First-principles data

Within r2SCAN ΔSCF on r2SCAN+rVV10 geometries, a surface Al atom (bonded to 5 O; 1.4 Å below the adsorbate-free surface's top heavy atom) beside the adsorbed product of the step OH* + EtSH → SEt* + H2O on hydroxylated α-Al2O3(0001) (15.3 bridging OH/nm²) (coverage 0.73 × 10¹⁴ cm⁻²) (remark: its lab check passed, but had no case like this; its calibration, in a metal, may not carry over; the product may have lower forms) is found to have an Al 2p3/2 core ionization energy (relative to the vacuum level of the surface with no adsorbate, calibrated using one experimental peak) of 77.94 eV. Within PBEsol ΔSCF on r2SCAN+rVV10 geometries, a surface Al atom (bonded to 3 N, and to F of the adsorbate; 0.1 Å above the adsorbate-free surface's top heavy atom; Al-N 1.84 to 1.92 Å, Al-adsorbate F 1.68 Å) beside reacted SF6 (split into F3S (on N) and 3 × F (on Al)) on bare AlN(10-10) (coverage 1.08 per nm²) (remark: its lab check passed, but had no case like this; its calibration, in a metal, may not carry over; other products may be lower) is found to have an Al 2p3/2 core ionization energy (relative to the vacuum level of the surface with no adsorbate, calibrated using one experimental peak) of 77.46 eV.